Calculated properties

Pd2Cu7 in P-31m, (11-20) surface, 9.0 Å film by r2SCAN → average nearest-neighbour interatomic distance 2.482 angstrom, film thickness measured between the outermost atomic centers 7.870 angstrom, shortest nearest-neighbor distance 2.432 angstrom
tetragonal Ca$_2$NbNi$_3$As$_4$ in No. 115, point defect V$_{\mathrm{Ni}}$ (q = 0) (4-fold site), 30-site supercell by optPBE-vdW → density of states within about 0.4 eV of the Fermi energy 0.500 states/eV per atom
cubic Rb$_2$ReCl$_6$ in No. 225 by r2SCAN+D3(BJ) (remark: not the ground state; doubtful: it includes the strain energy of another functional's geometry) → ΔH$_f$ -1.66 eV/atom
tetragonal Ti$_3$TaRu$_3$Co in No. 99, point defect Ru$_{\mathrm{Co}}$ (q = 0), 32-site supercell by PBEsol → density of states within about 0.4 eV of the Fermi energy 0.564 states/eV per atom, DOS spin polarization near E$_F$ 7.52 %, total spin moment per cell 4.838 μB, maximum atom-resolved spin moment 1.275 μB
tetragonal CsCd$_4$P$_3$ in No. 123, point defect Sn$_{\mathrm{P}}$ (4-fold site), 1-in-12 replacement by HSE12s (remark: doubtful: the cells may be in different spin or electronic states, so their differences needn't come from the stated change) → theoretical largest energy gap near the Fermi level 0.580 eV
monoclinic As$_2$O$_3$ in No. 5, sheet, 1 layer thick by r2SCAN+D3(BJ) → CBM effective mass 2.11 m_0
tetragonal MnAu$_3$(100) in No. 139, 4.0 Å thick layer by HSE06 → density of states within about 0.2 eV of the Fermi energy 0.307 states/eV per atom, DOS spin polarization near E$_F$ -2.33 %, maximum atom-resolved spin moment 4.591 μB
PtPd8As2 in C2/m, (110) surface, 3.8 Å film by HSE06 (remark: doubtful: it includes the strain energy of another functional's geometry) → surface formation energy 1.23 J/m²